Compound & Symmetry & System & Method & Calculated VBM–CBM gap [eV] & measured \\
\hline
AlSb & R-3m & sheet, 1 layer & PBE+D3(BJ) & 0.00 & bulk AlSb (zincblende, F-43m): band gap = 1.6 eV (0 K) \\
monoclinic Cd3HgZnTe5 (010) & Cm & 4.5-Å-thick slab & PBE0@PBE & 3.28 & - \\